{"compound": "ZnAl2SiN4", "space_group": "#121", "method": "r2SCAN meta-GGA", "V/N [A^3/atom]": 10.3}
{"compound": "Ba3Si6O6(CN2)3N4", "space_group": "#143", "method": "PBE0", "remark": "without LO-TO splitting", "maximum zone-center phonon frequency (no LO-TO splitting) [cm^-1]": 2274}
{"compound": "yttrium magnesium aluminum carbide (YMg3Al5C6)", "space_group": "#8", "method": "r2SCANh", "total magnetic moment per atom [Bohr magnetons per atom]": 0.00}
{"compound": "potassium magnesium bromide (KMgBr3)", "space_group": "#63", "method": "r2SCAN+rVV10", "mass per unit volume [g/cc]": 3.66, "energy above the lowest-energy combination of other phases [meV/atom]": 14, "atomisation energy per atom [eV atom⁻¹]": 3.26}